First-principles data

| compound | system | method | remark | ionic dipole moment per unit volume from formal charges [μC cm⁻²] |
|---|---|---|---|---|
| perovskite-type SrTiO<sub>3</sub> in which zirconium replaces 1 of the titanium atoms in 4 formula units | (001) film, +1% epitaxial strain, P1 structure, pseudocubic cell with a ≤ b | DFT (PBEsol) | not checked against measurements; for one orientation of the dopants; the cell is polar, so this may be a frozen ferroelectric's response; omits the quantum motion that keeps real SrTiO3 non-polar; includes local shifts around the defects | 20.4 |
| rutile-structured TiO<sub>2</sub> with Ti-site Si substitution (1 in 8 f.u.) | (110) layer locked in plane to the SnO<sub>2</sub> lattice, P1 space group, parent rutile cell with b ≥ a | r2SCAN+rVV10 | not checked against measurements; for one orientation of the dopants; the cell is polar, so this may be a frozen ferroelectric's response; undoped rutile TiO2 comes out much too soft; includes local shifts around the defects | 12.4 |
| rutile-type TiO<sub>2</sub> with 2 In and 2 Sb substituted on the Ti sublattice per 8-formula-unit cell | most stable of the configurations tested, unstressed, monoclinic Cm, axes as in ideal rutile with a ≤ b | DFT (PBEsol) | not checked against measurements; functionals disagree on whether it's polar; the cell is polar, so this may be a frozen ferroelectric's response; undoped rutile TiO2 comes out much too soft; includes local shifts around the defects | 8.7 |
| barium-doped TiO<sub>2</sub> anatase (1 Ba in place of titanium and 1 vacant oxygen site in 16 formula units) | space group P1, fully optimized lattice, most stable atomic arrangement found, axes referred to ideal anatase with a ≤ b | r2SCAN+rVV10 | not checked against measurements; the anatase cell is partly reconstructed; functionals disagree on whether it's polar; the cell is polar, so this may be a frozen ferroelectric's response; includes local shifts around the defects | 16.0 |